DFT results

| compound | space group | functional | shear modulus [GPa] | tensile modulus [GPa] |
|---|---|---|---|---|
| In4C6Te5 | P3m1 | r2SCAN+rVV10 | 22 | 58 |
| cadmium tetraiodomercurate (HgCdI4) | I-4, no. 82 | DFT-r2SCAN | 4 | 11 |
| Ni3BeSi4 | R-3m | DFT-r2SCAN | 100 | 254 |
| Nb2O3F3 | C2/c | r2SCAN+rVV10 | 66 | 173 |
| potassium orthovanadate (K3VO4) | Pnma, no. 62 | r2SCAN+rVV10 | 17 | 45 |
| GePtS | P213, no. 198 | r2SCAN+rVV10 | 89 | 224 |
| Bi2Sb2Sn | R-3m, no. 166 | r2SCAN+rVV10 | 24 | 64 |
| CdIr3O8 | Cmmm, no. 65 | DFT-r2SCAN | 83 | 222 |
| Na2O3V | Cmc21, no. 36 | r2SCAN+U | 36 | 93 |
| Li2InAl | R-3m | DFT-r2SCAN | 27 | 69 |
| PbSb | P63/mmc, no. 194 | DFT (LDA) | 13 | 37 |
| N6Ta5 | P63/mcm, no. 193 | DFT-r2SCAN | 178 | 449 |
| IrRhS3 | R-3, no. 148 | r2SCAN+rVV10 | 89 | 228 |
| Ba6Nb4O18Sn | R-3m, no. 166 | DFT-r2SCAN | 66 | 170 |
| BeCZr | P63/mmc, no. 194 | DFT-r2SCAN | 206 | 469 |
| GePb3Tm5 | P63/mcm, no. 193 | DFT-PBEsol | 45 | 112 |
| SrCa3Al4Si4 | P-6m2 | DFT-r2SCAN | 42 | 102 |
| UTe7O24 | R-3 | DFT-r2SCAN | 96 | 216 |
| As4BrPrSr2Y2 | P63/mmc, no. 194 | r2SCAN+rVV10 | 35 | 87 |
| InMgNaPbSe4 | Imma, no. 74 | DFT-r2SCAN | 30 | 77 |
| BaCsSb | P-62m, no. 189 | DFT-r2SCAN | 9 | 24 |
| CdMg3Sb8 | C222, no. 21 | r2SCAN+rVV10 | 14 | 37 |
| IrLi4 | I4/m, no. 87 | DFT-PBEsol | 13 | 36 |
| DyF4Na | P1, no. 1 | DFT-r2SCAN | 47 | 120 |